Computed values

- ZrI4 (P-43m, cubic), (001) plane strained biaxially by +2%: rev-vdW-DF2 strain energy per atom 1.278 meV per atom, mean in-plane stress σ_∥ (positive = tensile) 0.221 GPa
- Cd5ZnS6 (R3), -1% biaxial strain in the (0001) plane: MACE-MPA-0 (machine-learned potential) strain energy per atom 1.496 meV per atom, mean in-plane stress σ_∥ (positive = tensile) -0.963 GPa
- In2PAs (Pmn2_1, orthorhombic), +1% strain applied along the [100] axis: GFN1-xTB (tight binding) strain energy per atom 0.458 meV per atom, applied uniaxial stress (σ > 0 for tension) 0.537 GPa
- ScAlIn2N4 (P2/m, monoclinic), (001) plane strained biaxially by +1%: DFT-HSE06 (remark: doubtful: it includes the strain energy of another functional's geometry) strain energy per atom 9.918 meV per atom
- TaWMo2Se8 (Cm, monoclinic), +1.5% strain applied along the [010] axis: PBE+D3(BJ) strain energy per atom 2.251 meV per atom, applied uniaxial stress (σ > 0 for tension) 2.420 GPa
- GaAlN2 (R-3m, rhombohedral), (0001) plane strained biaxially by -2%: revPBE+D3 strain energy per atom 14.77 meV per atom, mean in-plane stress σ_∥ (positive = tensile) -13.89 GPa
- GeBr4 (P21/c), +3% biaxial strain in the (001) plane: DFT (LDA) strain energy per atom 3.134 meV per atom, mean in-plane stress σ_∥ (positive = tensile) 0.493 GPa
- Ga6AlP2As5 (Cm, monoclinic), +0.5% strain applied along the [100] axis: DFT-PBE strain energy per atom 0.126 meV per atom, applied uniaxial stress (σ > 0 for tension) 0.421 GPa
- MgO (R-3m, rhombohedral), biaxially strained by +1.5% in the (0001) plane, cell otherwise fixed: rigid-ion Morse (force field) strain energy per atom 5.170 meV per atom, mean in-plane stress σ_∥ (positive = tensile) 5.557 GPa
- Ag2CO3 (P21/m), -2.4% uniaxial strain along [010]: DFT-PBEsol strain energy per atom 2.197 meV per atom, applied uniaxial stress (σ > 0 for tension) -2.275 GPa
- InScO3 (P6_3/mmc, hexagonal), (0001) plane strained biaxially by +0.75%: MACE-MPA-0 (machine-learned potential) strain energy per atom 1.404 meV per atom, mean in-plane stress σ_∥ (positive = tensile) 2.244 GPa
- TiO2 (P3_221, trigonal), (11-20) plane strained biaxially by +1.2%: DFT-PBEsol strain energy per atom 1.364 meV per atom, mean in-plane stress σ_∥ (positive = tensile) 1.059 GPa
- In6Se7 (P2_1/m, monoclinic), +1.6% strain along the [010] axis, no transverse cell relaxation: DFT-r2SCAN strain energy per atom 1.544 meV per atom, applied uniaxial stress (σ > 0 for tension) 1.214 GPa
- Al5InSb6 (P31m, trigonal), (0001) plane strained biaxially by +1%: PET-OMat-S (machine-learned potential) strain energy per atom 1.924 meV per atom, mean in-plane stress σ_∥ (positive = tensile) 0.983 GPa
- Hf2SnSiO8 (I-4m2, tetragonal), (110) plane strained biaxially by -3%: DFT-r2SCAN strain energy per atom 22.42 meV per atom, mean in-plane stress σ_∥ (positive = tensile) -10.12 GPa
- Ga3AlSb4 (R3m), -1% uniaxial strain along [0001]: r²SCAN+D3(BJ) strain energy per atom 0.986 meV per atom, applied uniaxial stress (σ > 0 for tension) -1.034 GPa
- Si4GeSn3 (P2, monoclinic), sheared by +2.25% between the [001] and [010] axes: GFN1-xTB (tight binding) strain energy per atom 0.588 meV per atom, shear stress component 0.367 GPa
- ZnSnO3 (R3c), -1.2% biaxial strain in the (0001) plane: PET-OMAD-S (machine-learned potential) strain energy per atom 3.296 meV per atom, mean in-plane stress σ_∥ (positive = tensile) -3.933 GPa
- GeGa2Te4 (R-3m, rhombohedral), (0001) plane strained biaxially by +2.4%: DFT (LDA) (remark: doubtful) strain energy per atom 7.444 meV per atom
- h-BN (P63/mmc), +3% biaxial strain in the (0001) plane, other dimensions held: r²SCAN+rVV10 strain energy per atom 51.54 meV per atom, mean in-plane stress σ_∥ (positive = tensile) 29.45 GPa
- δ′-NbN, (0001) plane strained biaxially by -0.8%: MACE-MPA-0 (machine-learned potential) strain energy per atom 2.447 meV per atom, mean in-plane stress σ_∥ (positive = tensile) -4.542 GPa
- InGaAlAs3 (Imm2, orthorhombic), -0.5% strain applied along the [010] axis: PET-OMat-S (machine-learned potential) strain energy per atom 0.187 meV per atom, applied uniaxial stress (σ > 0 for tension) -0.452 GPa
- NbP (I4_1md, tetragonal), (001) plane strained biaxially by +0.75%: DFT-PBEsol strain energy per atom 1.824 meV per atom, mean in-plane stress σ_∥ (positive = tensile) 2.757 GPa
- GeSi3O8 (C2), +2.4% uniaxial strain along [010]: AM05 strain energy per atom 1.219 meV per atom, applied uniaxial stress (σ > 0 for tension) 1.207 GPa
- monoclinic AlNbO4 (C2/m, monoclinic), (001) plane strained biaxially by -4.5%: DFT-PBE strain energy per atom 59.65 meV per atom, mean in-plane stress σ_∥ (positive = tensile) -17.95 GPa
- Cd4Hg2SeTe5 (P3m1), +2.4% biaxial strain in the (0001) plane: Stillinger-Weber (force field) strain energy per atom 9.176 meV per atom, mean in-plane stress σ_∥ (positive = tensile) 1.825 GPa
- YZnPO (R-3m, rhombohedral), biaxially strained by +1.6% in the (10-10) plane, cell otherwise fixed: DFT-PBEsol strain energy per atom 6.087 meV per atom, mean in-plane stress σ_∥ (positive = tensile) 3.791 GPa
- RbBe2BO3F2 (R32), -1.2% biaxial strain in the (0001) plane: PET-OMat-S+D3(BJ) (machine-learned potential) strain energy per atom 2.949 meV per atom, mean in-plane stress σ_∥ (positive = tensile) -3.129 GPa
- Cs2FCl (R-3m), -1.2% biaxial strain in the (0001) plane: PBE+D3 strain energy per atom 0.685 meV per atom, mean in-plane stress σ_∥ (positive = tensile) -0.258 GPa
- Cd2MgSeTe2 (P3m1), +2% biaxial strain in the (0001) plane: SevenNet-l3i5+D3(BJ) (machine-learned potential) strain energy per atom 5.339 meV per atom, mean in-plane stress σ_∥ (positive = tensile) 1.316 GPa
- vacancy-ordered double perovskite Rb2TeCl6 (Fm-3m), -3.6% biaxial strain in the (001) plane, other dimensions held: PET-MAD-S 1.6 (machine-learned potential) strain energy per atom 9.176 meV per atom, mean in-plane stress σ_∥ (positive = tensile) -1.526 GPa
- Ga6Al2P7As (P3m1, trigonal), biaxially strained by +2.25% in the (0001) plane, cell otherwise fixed: PET-OMat-S (machine-learned potential) strain energy per atom 12.18 meV per atom, mean in-plane stress σ_∥ (positive = tensile) 3.847 GPa